| formula | case | method | remark | C_Q (e²qQ/h) of ¹⁷O [MHz] |
|---|---|---|---|---|
| a-InGaZnO$_{4}$ model prepared by cooling at 3 K/ps | O atom (bonded to 1 In and 3 Ga; 2.39 Å from the defect) at an O vacancy (charge +2; the missing O was bonded to 2 In and 2 Ga; nearest metals Ga at 2.0 Å, Ga at 2.3 Å, In at 2.5 Å, In at 2.5 Å and Ga at 3.0 Å) | HSE06 on r2SCAN geometries | such values missed their lab check; a learned potential made the glass | 3.19 |